Computed values

Within r²SCAN+rVV10, magnesium chromate (Cmcm, #63) is found to have a bulk modulus of 75 GPa.
Within r²SCAN, Ta4Tc (R-3m, #166) is found to have a Wulff-averaged surface energy of 2.875 J/m2, an ECS flatness of 1, an elongation of the equilibrium crystal shape of 1.01, an equilibrium crystal shape (ECS) sphericity Ψ of 0.96 and a formation energy ΔEf for a 5 nm crystallite of 0.158 eV/atom.
Within GGA-PBEsol, TiW3 (Fm-3m, #225) (compare: mixture) is found to have a PBEsol equilibrium volume of 15.51 Å3/atom and a PBEsol formation energy of -0.071 eV/atom.
Within r²SCAN+D4, HfTa2Te6 (C2/m, #12) is found to have a formation energy from the elements of -0.57 eV/atom.
Within derived from HSE06, and from the study of self-trapping (r²SCAN, with the carrier's self-interaction removed), with any spin-orbit correction, Hf3O3N2 (Cmcm, #63) is found to have a calculated bandgap with any SOC correction, minus the depth of the electron polaron level of 3.93 eV.
Within the study of adsorption in HSE06+D4 (starting from r²SCAN's structures), the ordered Mg0.25Zn0.75S(1 0 2) surface (I-42m, #121) (slab: large) is found to have a ΔE_ads of H (HSE06-D4) of 1.91 eV.
Within r²SCAN+D4, Ac3N2 (R-3m, #166) is found to have a cell volume per atom of 25.4 Å3/atom.
Within the study of a defect (r²SCAN+rVV10, against HSE06's band edges), chlorine at an interstitial site in In5SnSb3Te (P1, #1) is found to have a defect formation energy E_f (EF at midgap, most favorable chemical potentials) of 1.31 eV and a midgap interstitial formation energy E_form relative to the elemental phase of -0.71 eV.